DFT results

compound, symmetry, case, functional, remark, vacuum work function [eV], experimental value
Ca4SnP, P4/mmm, "(101) surface, 16.4 Å film", mBEEF, -, 2.10, -
As1 Cu1 In2 S2, I-4m2, "(100) slab, thickness t = 10.2 Å", rev-vdW-DF2, -, 4.64, -
Fe2 Ir5 Ni2, C2/m, "(001) slab, thickness t = 11.1 Å", r²SCAN, not the ground state, 5.08, -
SrInP, P4/nmm, "(110) surface, 9.1 Å film", HSE12, -, 3.91, -
FeSi, -, "(110) film, about 14 Å thick, with Os for the outermost Fe", GGA-PBEsol, -, 4.85, -
Cu6 Pt1, R-3, "(11-20) slab, thickness t = 10.2 Å", r²SCAN, -, 4.53, -
Au4 Fe1, -, "(101) film, t_film ≈ 8 Å, surface ∥ parent {551}_cubic, outermost Au → Ag", GGA-PBEsol, -, 4.73, -
B3 C1 V3, Cmcm, "(001) slab, thickness t = 7.4 Å", r2SCAN+D3(BJ), -, 4.52, -
Pd8 W1, I4/mmm, "(100) slab, thickness t = 8.2 Å", GGA-PBEsol, -, 4.97, -
MnCoPtAl, F-43m, "(110) surface, 4.2 Å film", GAM, -, 4.42, -
Sc5Al3, P4/mmm, "(110) surface, 4.4 Å film", DFT-LDA, -, 2.93, -
Ir3 Ni1, Pmmm, "(110) slab, thickness t = 8.7 Å", r²SCAN, -, 5.44, -
Cu3Ge (copper germanide), I4/mmm, "(100) slab, thickness t = 3.7 Å", r2SCAN+SOC, -, 4.33, "Cu3Ge (ε1 (orthorhombic), Pmmn): work function = 4.47 eV (film, epitaxial on c-plane sapphire, twinned, average over surface, KPFM)"
Ag1 Cr1 Te2, R-3m, "(10-10) slab, thickness t = 3.4 Å", MS1, -, 5.02, -
B1 Ir2 Zn2, P4/mbm, "(100) slab, thickness t = 11.3 Å", r2SCAN+SOC, -, 4.33, -
Y3AlSe2, -, "(001) film, about 13 Å thick (on the ordered crystal's own axes), with Sc for the outermost Y", HSE12s, -, 3.12, -